{"compound": "the aqueous cleavage of the Si-O bond of Si(CH3)2F-OSiH3 (a cluster model of a low-k organosilicate) by H3PO4", "system": "3 further explicit waters, etchant at 1 mol/L, associative path", "method": "ωB97M-V/SMD//B3LYP-D4", "remark": "this method missed its lab check", "gas-phase electronic term ΔE‡_gas of the Gibbs energy of activation at 25 °C [kJ mol⁻¹]": -6.5, "solvation contribution to the Gibbs free energy of activation (implicit solvent, 25 °C) [kJ mol⁻¹]": 32.9, "ZPE contribution to ΔG‡ at 25 °C [kJ mol⁻¹]": 2.0, "thermal enthalpy correction to ΔG‡ (excluding ZPE) at 25 °C [kJ mol⁻¹]": -5.1, "−TΔS contribution to ΔG‡ at 25 °C [kJ mol⁻¹]": 66.5}
{"compound": "NH3-mediated Si–N bond cleavage in the Si(NH2)3-N(SiH3)2 cluster model of SiN_x in water", "system": "3 additional explicit water molecules, 1 M etchant, associative mechanism", "method": "ωB97M-V/SMD//B3LYP-D4", "remark": "this method missed its lab check; ωB97M-V's Si-N barriers are far below those from measured etch rates", "gas-phase electronic term ΔE‡_gas of the Gibbs energy of activation at 25 °C [kJ mol⁻¹]": 71.7, "solvation contribution to the Gibbs free energy of activation (implicit solvent, 25 °C) [kJ mol⁻¹]": -38.4, "ZPE contribution to ΔG‡ at 25 °C [kJ mol⁻¹]": 24.1, "thermal enthalpy correction to ΔG‡ (excluding ZPE) at 25 °C [kJ mol⁻¹]": -6.8, "−TΔS contribution to ΔG‡ at 25 °C [kJ mol⁻¹]": 66.9}
{"compound": "the aqueous cleavage of the Si-N bond of Si(OSiH3)(NH2)2-NHSiH3 (a cluster model of silicon oxynitride) by F⁻", "system": "3 further explicit waters, etchant at 1 mol/L, associative path", "method": "ωB97M-V/SMD//B3LYP-D4", "remark": "this method missed its lab check; ωB97M-V's Si-N barriers are far below those from measured etch rates", "gas-phase electronic term ΔE‡_gas of the Gibbs energy of activation at 25 °C [kJ mol⁻¹]": -19.2, "solvation contribution to the Gibbs free energy of activation (implicit solvent, 25 °C) [kJ mol⁻¹]": 25.5, "ZPE contribution to ΔG‡ at 25 °C [kJ mol⁻¹]": 7.0, "thermal enthalpy correction to ΔG‡ (excluding ZPE) at 25 °C [kJ mol⁻¹]": -4.0, "−TΔS contribution to ΔG‡ at 25 °C [kJ mol⁻¹]": 66.3}
{"compound": "the aqueous cleavage of the Si-N bond of Si(OSiH3)2(NH2)-NHSiH3 (a cluster model of silicon oxynitride) by F⁻", "system": "3 further explicit waters, etchant at 1 mol/L, associative path", "method": "ωB97M-V/SMD//B3LYP-D4", "remark": "this method missed its lab check; ωB97M-V's Si-N barriers are far below those from measured etch rates", "gas-phase electronic term ΔE‡_gas of the Gibbs energy of activation at 25 °C [kJ mol⁻¹]": -63.0, "solvation contribution to the Gibbs free energy of activation (implicit solvent, 25 °C) [kJ mol⁻¹]": 56.7, "ZPE contribution to ΔG‡ at 25 °C [kJ mol⁻¹]": 18.3, "thermal enthalpy correction to ΔG‡ (excluding ZPE) at 25 °C [kJ mol⁻¹]": -8.8, "−TΔS contribution to ΔG‡ at 25 °C [kJ mol⁻¹]": 79.0}
{"compound": "breaking of the silicon–silicon bond in Si(SiH3)(SnH3)(OH)-SiH3 (a molecular model of SiGeSn) by the OH⁻ ion in water", "system": "3 additional explicit water molecules, 1 M etchant, associative mechanism", "method": "ωB97M-V/SMD//B3LYP-D4", "remark": "this method missed its lab check", "gas-phase electronic term ΔE‡_gas of the Gibbs energy of activation at 25 °C [kJ mol⁻¹]": 69.3, "solvation contribution to the Gibbs free energy of activation (implicit solvent, 25 °C) [kJ mol⁻¹]": -19.2, "ZPE contribution to ΔG‡ at 25 °C [kJ mol⁻¹]": -10.1, "thermal enthalpy correction to ΔG‡ (excluding ZPE) at 25 °C [kJ mol⁻¹]": -4.3, "−TΔS contribution to ΔG‡ at 25 °C [kJ mol⁻¹]": 13.5}
{"compound": "aqueous cleavage of the Ga-O bond of Ga(OH)2(H2O)-OZn(OH)(H2O)2 (a cluster model of an oxide of In, Ga, Zn or Sn, such as IGZO or ITO) by OH⁻", "system": "hydrolytic pathway, 1 M etchant, 3 added explicit waters", "method": "ωB97M-V/SMD//B3LYP-D4", "remark": "this method missed its lab check; the metal has fewer neighbors than in many solids, so may react far more easily than its film; the metal may hold too few waters; ωB97M-V's barriers on metals are below measured ones; forms with a further bridge, which can be much lower, were left out", "gas-phase electronic term ΔE‡_gas of the Gibbs energy of activation at 25 °C [kJ mol⁻¹]": 44.8, "solvation contribution to the Gibbs free energy of activation (implicit solvent, 25 °C) [kJ mol⁻¹]": -7.7, "ZPE contribution to ΔG‡ at 25 °C [kJ mol⁻¹]": -1.6, "thermal enthalpy correction to ΔG‡ (excluding ZPE) at 25 °C [kJ mol⁻¹]": -1.4, "−TΔS contribution to ΔG‡ at 25 °C [kJ mol⁻¹]": 3.1}
{"compound": "aqueous cleavage of the Si-H bond of Si(SiH3)(PH2)(OH)-H (a cluster model of silicon with phosphorus) by HF", "system": "3 additional explicit water molecules, 1 M etchant, associative mechanism", "method": "ωB97M-V/SMD//B3LYP-D4", "remark": "this method missed its lab check", "gas-phase electronic term ΔE‡_gas of the Gibbs energy of activation at 25 °C [kJ mol⁻¹]": 8.2, "solvation contribution to the Gibbs free energy of activation (implicit solvent, 25 °C) [kJ mol⁻¹]": 12.4, "ZPE contribution to ΔG‡ at 25 °C [kJ mol⁻¹]": -3.1, "thermal enthalpy correction to ΔG‡ (excluding ZPE) at 25 °C [kJ mol⁻¹]": 0.4, "−TΔS contribution to ΔG‡ at 25 °C [kJ mol⁻¹]": 49.0}
{"compound": "aqueous cleavage of the Si-As bond of Si(OH)3-AsH2 (a cluster model of arsenic-doped silicon) by F⁻", "system": "3 additional explicit water molecules, 1 M etchant, associative mechanism", "method": "ωB97M-V/SMD//B3LYP-D4", "remark": "this method missed its lab check", "gas-phase electronic term ΔE‡_gas of the Gibbs energy of activation at 25 °C [kJ mol⁻¹]": -131.3, "solvation contribution to the Gibbs free energy of activation (implicit solvent, 25 °C) [kJ mol⁻¹]": 91.5, "ZPE contribution to ΔG‡ at 25 °C [kJ mol⁻¹]": 16.8, "thermal enthalpy correction to ΔG‡ (excluding ZPE) at 25 °C [kJ mol⁻¹]": -5.2, "−TΔS contribution to ΔG‡ at 25 °C [kJ mol⁻¹]": 67.0}
{"compound": "aqueous cleavage of the Si-C bond of Si(CH2SiH3)(OH)2-CH2SiH3 (a cluster model of SiC or SiCO) by water (helped by H2PO4⁻)", "system": "dissociative mechanism, 3 additional explicit waters, etchant concentration 1 mol/L", "method": "ωB97M-V/SMD//B3LYP-D4", "remark": "this method missed its lab check", "gas-phase electronic term ΔE‡_gas of the Gibbs energy of activation at 25 °C [kJ mol⁻¹]": 57.4, "solvation contribution to the Gibbs free energy of activation (implicit solvent, 25 °C) [kJ mol⁻¹]": 44.9, "ZPE contribution to ΔG‡ at 25 °C [kJ mol⁻¹]": -2.5, "thermal enthalpy correction to ΔG‡ (excluding ZPE) at 25 °C [kJ mol⁻¹]": -1.7, "−TΔS contribution to ΔG‡ at 25 °C [kJ mol⁻¹]": 58.7}
{"compound": "Si–N bond cleavage in Si(NH2)2(OH)-NHSiH3 (silicon nitride cluster model) via acid hydrolysis with aqueous H3O⁺", "system": "3 additional explicit water molecules, 1 M etchant, associative mechanism", "method": "ωB97M-V/SMD//B3LYP-D4", "remark": "this method missed its lab check; probably overstates the barrier, as another protonated group would leave first; ωB97M-V's Si-N barriers are far below those from measured etch rates", "gas-phase electronic term ΔE‡_gas of the Gibbs energy of activation at 25 °C [kJ mol⁻¹]": 85.1, "solvation contribution to the Gibbs free energy of activation (implicit solvent, 25 °C) [kJ mol⁻¹]": -15.8, "ZPE contribution to ΔG‡ at 25 °C [kJ mol⁻¹]": -14.3, "thermal enthalpy correction to ΔG‡ (excluding ZPE) at 25 °C [kJ mol⁻¹]": -5.2, "−TΔS contribution to ΔG‡ at 25 °C [kJ mol⁻¹]": 10.6}
{"compound": "the aqueous cleavage of the Al-O bond of Al(OH)2(H2O)-OAl(OH)2(H2O) (a cluster model of Al2O3) by H2O2 (keeping its O-O bond)", "system": "3 further explicit waters, etchant at 1 mol/L, a path on which the metal first binds the new group", "method": "ωB97M-V/SMD//B3LYP-D4", "remark": "this method missed its lab check; the metal has fewer neighbors than in many solids, so may react far more easily than its film; the metal may hold too few waters; ωB97M-V's barriers on metals are below measured ones; forms with a further bridge, which can be much lower, were left out", "gas-phase electronic term ΔE‡_gas of the Gibbs energy of activation at 25 °C [kJ mol⁻¹]": 78.0, "solvation contribution to the Gibbs free energy of activation (implicit solvent, 25 °C) [kJ mol⁻¹]": -29.7, "ZPE contribution to ΔG‡ at 25 °C [kJ mol⁻¹]": 1.4, "thermal enthalpy correction to ΔG‡ (excluding ZPE) at 25 °C [kJ mol⁻¹]": -5.9, "−TΔS contribution to ΔG‡ at 25 °C [kJ mol⁻¹]": 12.1}
{"compound": "the aqueous cleavage of the Ga-P bond of Ga(OH)2(H2O)-PH2 (a cluster model of GaP) by acid hydrolysis with H3O⁺", "system": "1 further explicit water, etchant at 1 mol/L, hydrolysis", "method": "ωB97M-V/SMD//B3LYP-D4", "remark": "this method missed its lab check; the metal has fewer neighbors than in many solids, so may react far more easily than its film; the metal may hold too few waters; with so few waters the separated reactants lie too high, so the etchant seems too reactive; ωB97M-V's barriers on metals are below measured ones", "gas-phase electronic term ΔE‡_gas of the Gibbs energy of activation at 25 °C [kJ mol⁻¹]": 180.6, "solvation contribution to the Gibbs free energy of activation (implicit solvent, 25 °C) [kJ mol⁻¹]": -96.7, "ZPE contribution to ΔG‡ at 25 °C [kJ mol⁻¹]": -14.7, "thermal enthalpy correction to ΔG‡ (excluding ZPE) at 25 °C [kJ mol⁻¹]": 0.5, "−TΔS contribution to ΔG‡ at 25 °C [kJ mol⁻¹]": -3.2}
{"compound": "Si–Cl bond scission by OH⁻(aq) in the Si(SiH3)3–Cl cluster representing a halogen-etched Si surface", "system": "3 additional explicit water molecules, 1 M etchant, direct pathway without adduct formation", "method": "ωB97M-V/SMD//B3LYP-D4", "remark": "this method missed its lab check; rough, as its top isn't a saddle", "gas-phase electronic term ΔE‡_gas of the Gibbs energy of activation at 25 °C [kJ mol⁻¹]": -54.6, "solvation contribution to the Gibbs free energy of activation (implicit solvent, 25 °C) [kJ mol⁻¹]": 27.4, "ZPE contribution to ΔG‡ at 25 °C [kJ mol⁻¹]": 11.5, "thermal enthalpy correction to ΔG‡ (excluding ZPE) at 25 °C [kJ mol⁻¹]": -1.3, "−TΔS contribution to ΔG‡ at 25 °C [kJ mol⁻¹]": 57.4}
{"compound": "Si-N bond breaking by acid hydrolysis (H3O⁺, aqueous) in the Si(OH)3-NHSi(CH3)3 cluster model of SiCN", "system": "3 additional explicit water molecules, 1 M etchant, associative mechanism", "method": "ωB97M-V/SMD//B3LYP-D4", "remark": "this method missed its lab check; ωB97M-V's Si-N barriers are far below those from measured etch rates", "gas-phase electronic term ΔE‡_gas of the Gibbs energy of activation at 25 °C [kJ mol⁻¹]": -81.9, "solvation contribution to the Gibbs free energy of activation (implicit solvent, 25 °C) [kJ mol⁻¹]": 48.1, "ZPE contribution to ΔG‡ at 25 °C [kJ mol⁻¹]": 14.4, "thermal enthalpy correction to ΔG‡ (excluding ZPE) at 25 °C [kJ mol⁻¹]": -6.8, "−TΔS contribution to ΔG‡ at 25 °C [kJ mol⁻¹]": 66.6}
{"compound": "OH⁻-induced Ge–O bond breaking in the oxidized-SiGe model compound Ge(OH)3-OSiH3 in water", "system": "3 additional explicit water molecules, 1 M etchant, associative mechanism", "method": "ωB97M-V/SMD//B3LYP-D4", "remark": "this method missed its lab check", "gas-phase electronic term ΔE‡_gas of the Gibbs energy of activation at 25 °C [kJ mol⁻¹]": 41.1, "solvation contribution to the Gibbs free energy of activation (implicit solvent, 25 °C) [kJ mol⁻¹]": -5.8, "ZPE contribution to ΔG‡ at 25 °C [kJ mol⁻¹]": -4.8, "thermal enthalpy correction to ΔG‡ (excluding ZPE) at 25 °C [kJ mol⁻¹]": 0.0, "−TΔS contribution to ΔG‡ at 25 °C [kJ mol⁻¹]": -1.2}
{"compound": "H2SO4 attack on a Zr(OH)3-OZr(OH)3 cluster representing ZrO2 with Zr–O bond rupture in aqueous medium", "system": "pathway with the new ligand coordinating to the metal first, 3 additional explicit waters, preformed etchant complex at 1 mol/L", "method": "ωB97M-V/SMD//B3LYP-D4", "remark": "this method missed its lab check; the metal has fewer neighbors than in many solids, so may react far more easily than its film; the metal may hold too few waters; ωB97M-V's barriers on metals are below measured ones; forms with a further bridge, which can be much lower, were left out", "gas-phase electronic term ΔE‡_gas of the Gibbs energy of activation at 25 °C [kJ mol⁻¹]": 89.4, "solvation contribution to the Gibbs free energy of activation (implicit solvent, 25 °C) [kJ mol⁻¹]": -33.1, "ZPE contribution to ΔG‡ at 25 °C [kJ mol⁻¹]": -4.9, "thermal enthalpy correction to ΔG‡ (excluding ZPE) at 25 °C [kJ mol⁻¹]": 0.3, "−TΔS contribution to ΔG‡ at 25 °C [kJ mol⁻¹]": -0.7}
{"compound": "aqueous Si-Si bond oxidation reaction Si(OH)3-SiH3 + H2O2 (cluster model of silicon)", "system": "1 further explicit water, etchant at 1 mol/L, multistep oxidation", "method": "ωB97M-V/SMD//B3LYP-D4", "remark": "this method missed its lab check", "gas-phase electronic term ΔE‡_gas of the Gibbs energy of activation at 25 °C [kJ mol⁻¹]": 46.3, "solvation contribution to the Gibbs free energy of activation (implicit solvent, 25 °C) [kJ mol⁻¹]": 1.4, "ZPE contribution to ΔG‡ at 25 °C [kJ mol⁻¹]": 5.7, "thermal enthalpy correction to ΔG‡ (excluding ZPE) at 25 °C [kJ mol⁻¹]": -5.8, "−TΔS contribution to ΔG‡ at 25 °C [kJ mol⁻¹]": 60.1}
{"compound": "attack of aqueous Cl⁻ on the oxide of SiGe (modeled by the Ge(OH)3-OSiH3 cluster) with rupture of the Ge–O bond", "system": "3 additional explicit water molecules, 1 M etchant, associative mechanism", "method": "ωB97M-V/SMD//B3LYP-D4", "remark": "this method missed its lab check", "gas-phase electronic term ΔE‡_gas of the Gibbs energy of activation at 25 °C [kJ mol⁻¹]": -69.3, "solvation contribution to the Gibbs free energy of activation (implicit solvent, 25 °C) [kJ mol⁻¹]": 87.0, "ZPE contribution to ΔG‡ at 25 °C [kJ mol⁻¹]": 5.8, "thermal enthalpy correction to ΔG‡ (excluding ZPE) at 25 °C [kJ mol⁻¹]": -1.6, "−TΔS contribution to ΔG‡ at 25 °C [kJ mol⁻¹]": 58.2}
{"compound": "the aqueous cleavage of the Hf-O bond of Hf(OH)3-OAl(OH)2(H2O) (a cluster model of doped or mixed HfO2) by H3PO4", "system": "3 further explicit waters, etchant at 1 mol/L, a path on which the metal first binds the new group", "method": "ωB97M-V/SMD//B3LYP-D4", "remark": "this method missed its lab check; the metal has fewer neighbors than in many solids, so may react far more easily than its film; the metal may hold too few waters; ωB97M-V's barriers on metals are below measured ones; forms with a further bridge, which can be much lower, were left out", "gas-phase electronic term ΔE‡_gas of the Gibbs energy of activation at 25 °C [kJ mol⁻¹]": 122.1, "solvation contribution to the Gibbs free energy of activation (implicit solvent, 25 °C) [kJ mol⁻¹]": -48.0, "ZPE contribution to ΔG‡ at 25 °C [kJ mol⁻¹]": -8.1, "thermal enthalpy correction to ΔG‡ (excluding ZPE) at 25 °C [kJ mol⁻¹]": -2.3, "−TΔS contribution to ΔG‡ at 25 °C [kJ mol⁻¹]": 2.5}
{"compound": "Si-O bond breaking (Ga silicate cluster: Si(OH)3-OGa(OH)2(H2O), etchant: HF, solvent: water)", "system": "3 additional explicit water molecules, 1 M etchant, associative mechanism", "method": "ωB97M-V/SMD//B3LYP-D4", "remark": "this method missed its lab check; the metal has fewer neighbors than in many solids, so may react far more easily than its film; the metal may hold too few waters; forms with a further bridge, which can be much lower, were left out", "gas-phase electronic term ΔE‡_gas of the Gibbs energy of activation at 25 °C [kJ mol⁻¹]": 52.4, "solvation contribution to the Gibbs free energy of activation (implicit solvent, 25 °C) [kJ mol⁻¹]": -2.9, "ZPE contribution to ΔG‡ at 25 °C [kJ mol⁻¹]": -4.5, "thermal enthalpy correction to ΔG‡ (excluding ZPE) at 25 °C [kJ mol⁻¹]": -3.9, "−TΔS contribution to ΔG‡ at 25 °C [kJ mol⁻¹]": 8.6}
{"compound": "the aqueous oxidation of the Si-H bond of SiH2(SiH3)-H (a cluster model of silicon) by peracetic acid", "system": "3 further explicit waters, etchant at 1 mol/L, multistep oxidation", "method": "ωB97M-V/SMD//B3LYP-D4", "remark": "this method missed its lab check", "gas-phase electronic term ΔE‡_gas of the Gibbs energy of activation at 25 °C [kJ mol⁻¹]": 156.1, "solvation contribution to the Gibbs free energy of activation (implicit solvent, 25 °C) [kJ mol⁻¹]": -52.2, "ZPE contribution to ΔG‡ at 25 °C [kJ mol⁻¹]": -3.2, "thermal enthalpy correction to ΔG‡ (excluding ZPE) at 25 °C [kJ mol⁻¹]": 1.7, "−TΔS contribution to ΔG‡ at 25 °C [kJ mol⁻¹]": 40.8}
{"compound": "aqueous-phase scission of the silicon–oxygen bond in Si(OH)F2-OSiH3 (a molecular model for SiO2) by the HF2⁻ ion", "system": "3 additional explicit water molecules, 1 M etchant, associative mechanism", "method": "ωB97M-V/SMD//B3LYP-D4", "remark": "this method missed its lab check", "gas-phase electronic term ΔE‡_gas of the Gibbs energy of activation at 25 °C [kJ mol⁻¹]": 71.9, "solvation contribution to the Gibbs free energy of activation (implicit solvent, 25 °C) [kJ mol⁻¹]": -40.9, "ZPE contribution to ΔG‡ at 25 °C [kJ mol⁻¹]": -3.9, "thermal enthalpy correction to ΔG‡ (excluding ZPE) at 25 °C [kJ mol⁻¹]": -2.8, "−TΔS contribution to ΔG‡ at 25 °C [kJ mol⁻¹]": 7.1}
{"compound": "Si-N bond breaking by F⁻(aq) in SiCN modeled as a Si(NH2)3-N(CH3)SiH3 cluster", "system": "3 additional explicit water molecules, 1 M etchant, associative mechanism", "method": "ωB97M-V/SMD//B3LYP-D4", "remark": "this method missed its lab check; ωB97M-V's Si-N barriers are far below those from measured etch rates", "gas-phase electronic term ΔE‡_gas of the Gibbs energy of activation at 25 °C [kJ mol⁻¹]": -27.9, "solvation contribution to the Gibbs free energy of activation (implicit solvent, 25 °C) [kJ mol⁻¹]": 26.9, "ZPE contribution to ΔG‡ at 25 °C [kJ mol⁻¹]": 11.6, "thermal enthalpy correction to ΔG‡ (excluding ZPE) at 25 °C [kJ mol⁻¹]": -9.8, "−TΔS contribution to ΔG‡ at 25 °C [kJ mol⁻¹]": 78.0}
{"compound": "the aqueous cleavage of the Si-O bond of Si(OSiH3)(OH)2-OSiH3 (a cluster model of SiO2) by F⁻ with NH4⁺", "system": "3 further explicit waters, etchant at 1 mol/L, its parts already together, associative path", "method": "ωB97M-V/SMD//B3LYP-D4", "remark": "this method missed its lab check", "gas-phase electronic term ΔE‡_gas of the Gibbs energy of activation at 25 °C [kJ mol⁻¹]": -49.8, "solvation contribution to the Gibbs free energy of activation (implicit solvent, 25 °C) [kJ mol⁻¹]": 34.7, "ZPE contribution to ΔG‡ at 25 °C [kJ mol⁻¹]": 15.7, "thermal enthalpy correction to ΔG‡ (excluding ZPE) at 25 °C [kJ mol⁻¹]": -5.2, "−TΔS contribution to ΔG‡ at 25 °C [kJ mol⁻¹]": 69.0}
{"compound": "water attack on cluster-modeled SiO2 (Si(OH)3-OSiH3) with Si-O bond rupture in aqueous solution", "system": "associative reaction in pure water with 3 more waters included explicitly", "method": "ωB97M-V/SMD//B3LYP-D4", "remark": "this method missed its lab check", "gas-phase electronic term ΔE‡_gas of the Gibbs energy of activation at 25 °C [kJ mol⁻¹]": 6.4, "solvation contribution to the Gibbs free energy of activation (implicit solvent, 25 °C) [kJ mol⁻¹]": 9.0, "ZPE contribution to ΔG‡ at 25 °C [kJ mol⁻¹]": 17.4, "thermal enthalpy correction to ΔG‡ (excluding ZPE) at 25 °C [kJ mol⁻¹]": -7.0, "−TΔS contribution to ΔG‡ at 25 °C [kJ mol⁻¹]": 59.7}
{"compound": "the aqueous cleavage of the Si-N bond of Si(NH2)3-NH2 (a cluster model of silicon nitride) by H2F3⁻", "system": "3 further explicit waters, etchant at 1 mol/L, associative path", "method": "ωB97M-V/SMD//B3LYP-D4", "remark": "this method missed its lab check; ωB97M-V's Si-N barriers are far below those from measured etch rates", "gas-phase electronic term ΔE‡_gas of the Gibbs energy of activation at 25 °C [kJ mol⁻¹]": 50.8, "solvation contribution to the Gibbs free energy of activation (implicit solvent, 25 °C) [kJ mol⁻¹]": -13.5, "ZPE contribution to ΔG‡ at 25 °C [kJ mol⁻¹]": -12.3, "thermal enthalpy correction to ΔG‡ (excluding ZPE) at 25 °C [kJ mol⁻¹]": 3.1, "−TΔS contribution to ΔG‡ at 25 °C [kJ mol⁻¹]": -7.3}
{"compound": "aqueous cleavage of the Si-O bond of Si(OCH3)2(CH2OC(O)(CH2CH2CH3))-OCH3 by acid hydrolysis with H3O⁺", "system": "3 additional explicit water molecules, 1 M etchant, associative mechanism", "method": "ωB97M-V/SMD//B3LYP-D4", "remark": "this method missed its lab check; probably too high, as the hydronium must stay beside the bond", "gas-phase electronic term ΔE‡_gas of the Gibbs energy of activation at 25 °C [kJ mol⁻¹]": -84.5, "solvation contribution to the Gibbs free energy of activation (implicit solvent, 25 °C) [kJ mol⁻¹]": 72.5, "ZPE contribution to ΔG‡ at 25 °C [kJ mol⁻¹]": 13.7, "thermal enthalpy correction to ΔG‡ (excluding ZPE) at 25 °C [kJ mol⁻¹]": -6.1, "−TΔS contribution to ΔG‡ at 25 °C [kJ mol⁻¹]": 71.1}
{"compound": "the aqueous cleavage of the Si-O bond of Si(OH)2F-OSiH3 (a cluster model of SiO2) by acid hydrolysis with H3O⁺", "system": "no further explicit waters, etchant at 1 mol/L, associative path", "method": "ωB97M-V/SMD//B3LYP-D4", "remark": "this method missed its lab check; with so few waters the separated reactants lie too high, so the etchant seems too reactive", "gas-phase electronic term ΔE‡_gas of the Gibbs energy of activation at 25 °C [kJ mol⁻¹]": -80.4, "solvation contribution to the Gibbs free energy of activation (implicit solvent, 25 °C) [kJ mol⁻¹]": 125.7, "ZPE contribution to ΔG‡ at 25 °C [kJ mol⁻¹]": 1.9, "thermal enthalpy correction to ΔG‡ (excluding ZPE) at 25 °C [kJ mol⁻¹]": -1.2, "−TΔS contribution to ΔG‡ at 25 °C [kJ mol⁻¹]": 36.9}
{"compound": "the aqueous cleavage of the Si-O bond of Si(OH)2F-OSi(OH)3 (a cluster model of SiO2) by OH⁻", "system": "3 further explicit waters, etchant at 1 mol/L, associative path", "method": "ωB97M-V/SMD//B3LYP-D4", "remark": "this method missed its lab check", "gas-phase electronic term ΔE‡_gas of the Gibbs energy of activation at 25 °C [kJ mol⁻¹]": 17.6, "solvation contribution to the Gibbs free energy of activation (implicit solvent, 25 °C) [kJ mol⁻¹]": 21.9, "ZPE contribution to ΔG‡ at 25 °C [kJ mol⁻¹]": -1.0, "thermal enthalpy correction to ΔG‡ (excluding ZPE) at 25 °C [kJ mol⁻¹]": -2.0, "−TΔS contribution to ΔG‡ at 25 °C [kJ mol⁻¹]": 4.7}
{"compound": "Si-Si scission by HF2⁻(aq) (Si model cluster: Si(OH)3-SiH3)", "system": "4 additional explicit water molecules, 1 M etchant, associative mechanism", "method": "ωB97M-V/SMD//B3LYP-D4", "remark": "this method missed its lab check", "gas-phase electronic term ΔE‡_gas of the Gibbs energy of activation at 25 °C [kJ mol⁻¹]": -96.9, "solvation contribution to the Gibbs free energy of activation (implicit solvent, 25 °C) [kJ mol⁻¹]": 94.4, "ZPE contribution to ΔG‡ at 25 °C [kJ mol⁻¹]": 3.1, "thermal enthalpy correction to ΔG‡ (excluding ZPE) at 25 °C [kJ mol⁻¹]": 0.9, "−TΔS contribution to ΔG‡ at 25 °C [kJ mol⁻¹]": 48.3}
{"compound": "In-N bond breaking by acid hydrolysis (H3O⁺, aqueous) in the In(OH)2(H2O)-NHIn(OH)2(H2O) cluster model of InN", "system": "hydrolytic pathway, 1 M etchant, 3 added explicit waters", "method": "ωB97M-V/SMD//B3LYP-D4", "remark": "this method missed its lab check; the metal has fewer neighbors than in many solids, so may react far more easily than its film; the metal may hold too few waters; ωB97M-V's barriers on metals are below measured ones; forms with a further bridge, which can be much lower, were left out", "gas-phase electronic term ΔE‡_gas of the Gibbs energy of activation at 25 °C [kJ mol⁻¹]": 81.8, "solvation contribution to the Gibbs free energy of activation (implicit solvent, 25 °C) [kJ mol⁻¹]": -4.7, "ZPE contribution to ΔG‡ at 25 °C [kJ mol⁻¹]": -3.3, "thermal enthalpy correction to ΔG‡ (excluding ZPE) at 25 °C [kJ mol⁻¹]": -2.7, "−TΔS contribution to ΔG‡ at 25 °C [kJ mol⁻¹]": 6.0}
{"compound": "the aqueous cleavage of the Si-O bond of Si(OH)-O at a corner of the prism Si6O9, on the edge between its two triangles, whose other corners bear H (a cluster model of SiO2) by HF2⁻", "system": "3 further explicit waters, etchant at 1 mol/L, associative path", "method": "ωB97M-V/SMD//B3LYP-D4", "remark": "this method missed its lab check", "gas-phase electronic term ΔE‡_gas of the Gibbs energy of activation at 25 °C [kJ mol⁻¹]": -79.5, "solvation contribution to the Gibbs free energy of activation (implicit solvent, 25 °C) [kJ mol⁻¹]": 60.3, "ZPE contribution to ΔG‡ at 25 °C [kJ mol⁻¹]": 10.4, "thermal enthalpy correction to ΔG‡ (excluding ZPE) at 25 °C [kJ mol⁻¹]": -3.2, "−TΔS contribution to ΔG‡ at 25 °C [kJ mol⁻¹]": 64.7}